Calculated properties

* SbTe4SI3 (space group P21/m): HSE06 calculated least direct gap 1.37 eV
* Heusler ScPd2In (space group Fm-3m): PBE formation energy -0.8 eV/atom
* CsK(OH)2·4H2O (space group P4mm): r²SCAN+rVV10 calculated band gap 5.3 eV
* Lu2O2Se (space group I4/mmm): r²SCAN formation energy -3.3 eV/atom
* KLaNbMoO6 (space group C2/c): r²SCAN volume 13 Å³/atom
* Sm2Rh2Sn (space group P4/mbm): r²SCAN density 9.53 g/cm³, energy above competing phases 60 meV/atom, states at Fermi level 0.70 per eV per atom
* Ca2MnTiO6 (space group P21/c): PBE magnetic moment 0.0 μB/atom
* RbAgCl2 (space group Pa-3): r²SCAN volume 32 Å³/atom